With r²SCAN, we obtain for NiP8 (#1) a static dielectric constant κ of 20.7. With r²SCAN, we obtain for BaGePd2 (#59) a net spin moment of 0.00 μB/atom.